compound	case	functional	remark	E(heaped or upright) − E(flat-lying) [eV]
W_4 on a bare (110)-oriented rutile TiO₂ substrate	unreacted with the surface	rev-vdW-DF2	the same calculation in r2SCAN+rVV10 missed its lab check; depends on the slab's thickness	0.01
5-atom Pt nanocluster on β-Si₃N₄(10-10) whose surface holds 4.5 NH₂ and 4.5 NH per nm²	unreacted with the surface	PBEsol	the same calculation in r2SCAN+rVV10 missed its lab check; may include a change of the surface itself; an atom lies within the surface; a lower flat form between the capping groups may have been missed; the flat form isn't level	0.03
5-atom Au cluster on TiN(111) terminated by a complete F layer at the positions of the next N layer	unreacted with the surface	PBEsol	the same calculation in r2SCAN+rVV10 missed its lab check; a larger cell may hold a lower, longer shape; the heaped form may be barely stable, or a saddle; an idealized termination	0.05
Ru_4 on clean GaN(10-10)	unreacted with the surface	r2SCAN+rVV10	this method missed its lab check; a larger cell may hold a lower, longer shape; its magnetic state differs between methods	0.40
a 4-atom Ir cluster on bare monoclinic ZrO2(-111)	unreacted with the surface	r2SCAN+rVV10	this method missed its lab check	-0.27
Re_5 on clean TiC(100)	unreacted with the surface	RPBE	the same calculation in r2SCAN+rVV10 missed its lab check	-0.07
Zn_4 cluster supported on a MoTe₂ monolayer	unreacted with the surface	HSE06+D3(BJ)//r2SCAN+rVV10	the same calculation in r2SCAN+rVV10 missed its lab check	0.24
Pd_4 on clean RuO₂(110)	unreacted with the surface	RPBE	the same calculation in r2SCAN+rVV10 missed its lab check; the slab's magnetism may be an artefact	0.11
Mn_6 on Ru(0001) with every fcc hollow filled by H	unreacted with the surface	r2SCAN+rVV10	this method missed its lab check; a larger cell may hold a lower, longer shape; rests on an intact structure that is metastable against reacting with the surface	0.61
6-atom In cluster on clean Ge(100), p(2×2) asymmetric-dimer reconstruction	unreacted with the surface	PBEsol	the same calculation in r2SCAN+rVV10 missed its lab check; the flat form isn't level	0.70
a 6-atom Mn cluster on monolayer MoSe2	unreacted with the surface	r2SCAN+rVV10	this method missed its lab check; its magnetic state differs between methods; the flat form isn't level	-0.64
cluster of 5 ruthenium atoms on hydroxylated monoclinic HfO₂(-111) with 2.3 terminal OH per nm² and 2.3 bridging OH per nm²	unreacted with the surface	rev-vdW-DF2	the same calculation in r2SCAN+rVV10 missed its lab check; rests on an intact structure that is metastable against reacting with the surface; the flat form isn't level	-0.94
a 4-atom Ta cluster on bare RuAl(110)	unreacted with the surface	PBEsol	the same calculation in r2SCAN+rVV10 missed its lab check	2.05
Bi_3 on clean NiAl(110)	unreacted with the surface	r2SCAN+rVV10	this method missed its lab check	3.43
zinc cluster (n = 6) on a bare theta-phase TaN(0001) substrate with an tantalum-terminated surface	unreacted with the surface	PBEsol	the same calculation in r2SCAN+rVV10 missed its lab check; a larger cell may hold a lower, longer shape	0.44
a 4-atom Zn cluster on monolayer WS2	unreacted with the surface	r2SCAN+rVV10	this method missed its lab check	-0.22
Fe cluster with 6 atoms on Cu(100)	unreacted with the surface	RPBE	the same calculation in r2SCAN+rVV10 missed its lab check; rests on an intact structure that is metastable against reacting with the surface	0.09
6-atom Pt nanocluster on a single-layer 1T-PtSe₂ nanosheet	unreacted with the surface	rev-vdW-DF2	the same calculation in r2SCAN+rVV10 missed its lab check; rests on an intact structure that is metastable against reacting with the surface	-0.48
W_5 on clean monoclinic WO₃(001)	unreacted with the surface	PBEsol	the same calculation in r2SCAN+rVV10 missed its lab check; an atom lies within the surface; may include a change of the surface itself; the flat form isn't level	-1.82
supported 6-atom Mn cluster on adsorbate-free C54-TiSi₂(001)	unreacted with the surface	PBEsol	the same calculation in r2SCAN+rVV10 missed its lab check; rests on an intact structure that is metastable against reacting with the surface; the thin slab distorts; the surface is metastable, as it has a lower form	-0.04